| formula | system | functional | isotropic ¹³C hyperfine coupling a [MHz] | axial ¹³C hyperfine coupling b (A∥ = a + 2b) [MHz] | net spin on the atom (in its Voronoi cell) [electrons] |
|---|---|---|---|---|---|
| diamond (C) | Mg<sub>C</sub>–O<sub>C</sub> complex, charge -1, spin 1/2, about Cs symmetry, nucleus: C with 4 C at 1.53 to 1.55 Å, 2.34 Å from the atom with the most spin | PBEsol on HSE06 geometries | 24.2 | 2.88 | 0.025 |